cubic Y$_{2}$O$_{3}$, O vacancy complexed with a N dopant on an O site, charge 0, spin 1/2, about C1 symmetry, nucleus: Y with 4 O at 2.19 to 2.38 Å and 1 N at 2.20 Å, 3.71 Å from the atom with the most spin by PBEsol on HSE06 geometries (remark: hardly checked against measurements for such a metal; the orbital term is left out, and may be large; the isotropic part lacks core polarization) => isotropic hyperfine constant a of yttrium-89 -16.9 MHz, ⁸⁹Y dipolar hyperfine coupling constant T (A∥ = A$_{iso}$ + 2T) -3.58 MHz